triclinic MoY$_2$O$_5$ (space group P$\bar{1}$)
functional: DFT-r2SCAN
ΔE$_f$: -3.26 eV/atom

Li3MoO4(OH) (space group P-1)
functional: DFT-r2SCAN
ΔE$_f$: -2.08 eV/atom

epsilon-titanium(II) oxide
functional: r²SCAN+U
ΔE$_f$: -2.61 eV/atom
expt.: TiO (phase not stated): formation enthalpy -542.7 kJ/mol (298.15 K)

orthorhombic FeBiSr$_2$O$_6$ (space group Cmc2$_1$)
functional: r²SCAN+U
ΔE$_f$: -2.04 eV/atom

orthorhombic PdNiO$_3$ (space group Cmmm)
functional: DFT-r2SCAN
ΔE$_f$: -0.77 eV/atom

orthorhombic Ru$_3$MnMg$_3$Sb$_3$O$_{20}$ (space group Cmm2)
functional: DFT-r2SCAN
ΔE$_f$: -1.74 eV/atom

monoclinic Pt$_2$Pd$_2$Mn (space group C2/m)
functional: DFT-r2SCAN
ΔE$_f$: -0.34 eV/atom

orthorhombic Mn$_2$CaGeN$_4$ (space group Cmcm)
functional: DFT-r2SCAN
ΔE$_f$: -0.49 eV/atom

orthorhombic Sn$_2$Rh$_2$Hf (space group Pmmn)
functional: DFT-r2SCAN
ΔE$_f$: -0.69 eV/atom

cubic Os$_3$Zr (space group Pm$\bar{3}$m)
functional: DFT-r2SCAN
ΔE$_f$: -0.02 eV/atom

orthorhombic PbCa$_2$Te$_3$ (space group Immm)
functional: r²SCAN+rVV10
ΔE$_f$: -1.43 eV/atom

triclinic TiGeRuO$_6$ (space group P$\bar{1}$)
functional: DFT-r2SCAN
ΔE$_f$: -2.10 eV/atom

cubic SnHf (space group P2$_1$3)
functional: DFT-PBEsol
ΔE$_f$: -0.34 eV/atom

monoclinic NiCs$_2$Se$_3$ (space group C2/m), treated as non-magnetic
functional: DFT-r2SCAN
ΔE$_f$: -0.89 eV/atom

monoclinic RhSc$_2$Si$_2$ (space group C2/m)
functional: DFT-r2SCAN
ΔE$_f$: -1.04 eV/atom

BaYGe2 (space group Pmmn)
functional: DFT-r2SCAN
ΔE$_f$: -0.78 eV/atom